With r2SCAN+U, we obtain for K3Np(PO4)2 [P21/m] a mean Bader effective charge QB of K of 0.87 e, a mean Bader effective charge QB of Np of 2.28 e, a mean Bader effective charge QB of P of 3.85 e and a mean Bader effective charge QB of O of -1.57 e.